DFT results

B-doped rutile TiO2 (3 B on Ti sites and 1 on interstitial sites per 16 f.u.), lowest arrangement found, stress-free, space group P1 by r2SCAN+rVV10 (remark: not checked against measurements; the rutile cell can't hold a distortion that may lower it) => O character of the VBM 0.97, Ti character of the CBM 0.91, O character of the CBM 0.08
perovskite (BaZrO3)_8 containing 1 substitutional Ge at Zr positions, stress-free, space group Pm-3m by r2SCAN+rVV10 (remark: not checked against measurements; its symmetry isn't settled) => O character of the VBM 0.99, Zr character of the CBM 0.88, Ba character of the CBM 0.06, O character of the CBM 0.05
a (110) superlattice of rock-salt MgO and ZnO, 1 and 1 cation planes in turn, stress-free, space group P4/mmm by r2SCAN+rVV10 (remark: not checked against measurements) => O character of the VBM 0.68, Zn character of the VBM 0.32, Zn character of the CBM 0.60, O character of the CBM 0.35, Mg character of the CBM 0.05
perovskite SrTiO3:Ba,Hf (1 Ba_Sr + 1 Hf_Ti per 8 f.u.), one quasi-random cell, stress-free, space group R3 by r2SCAN+rVV10 (remark: not checked against measurements) => O character of the VBM 0.98, Ti character of the CBM 0.91, O character of the CBM 0.06
perovskite KTaO3 with 1 Na for K in 8 formula units, stress-free, space group Pm-3m by r2SCAN+rVV10 (remark: not checked against measurements) => O character of the VBM 1, Ta character of the CBM 0.94
rutile-phase TiO2 containing 1 In in place of Ti and 1 F in place of O per 16 formula units, lowest arrangement found, stress-free, space group Cm by r2SCAN+rVV10 (remark: not checked against measurements) => O character of the VBM 0.97, Ti character of the CBM 0.96
anatase TiO2 with 4 Zn for Ti and 8 Ta for Ti in 12 formula units, lowest arrangement found, stress-free, space group P-1 by r2SCAN+rVV10 (remark: not checked against measurements) => O character of the VBM 0.67, Zn character of the VBM 0.26, Ta character of the VBM 0.07, Ta character of the CBM 0.90, O character of the CBM 0.10